First-principles data

Mg5AgIn2 (space group Imm2) was studied in r2SCAN meta-GGA, where its Im ε_inter at ħω = 3 eV equals 6.1 and its Im ε_inter at ħω = 5 eV equals 1.1.
Ca6Ni2Au (space group Immm) was studied in r2SCAN meta-GGA, where its Im ε_inter at ħω = 3 eV equals 5.0 and its Im ε_inter at ħω = 5 eV equals 3.2.
Within r2SCAN meta-GGA, Mg3Ni2Ag (space group P4/mmm) is found to have an Im ε_inter at ħω = 0.5 eV of 101, an Im ε_inter at ħω = 0.75 eV of 51, an Im ε_inter at ħω = 1 eV of 24, an Im ε_inter at ħω = 1.25 eV of 16, an Im ε_inter at ħω = 1.5 eV of 13 and an Im ε_inter at ħω = 2 eV of 12.
Ba2Pt6CuSi (space group R-3m) was studied in r2SCAN meta-GGA, where its Im ε_inter at ħω = 3 eV equals 13 and its Im ε_inter at ħω = 5 eV equals 5.7.